According to r2SCAN, orthorhombic Fe3B [Pnma] has a K0 of 211 GPa.